Computed values

Crystal  Case  Method  νi(TS), lower bound [1/cm]
low-cristobalite SiO₂(101) with 4.9 single silanol groups per square nanometre  reaction O-InMe2* + H2O → O-InMe(OH)* + CH4 (co-reactant's ligand exchange; following O-H* + InMe3 → O-InMe2* + CH4; the grafted In is bonded to one O and one OH of the surface), 1.63 nm² cell  r2SCAN+rVV10  1093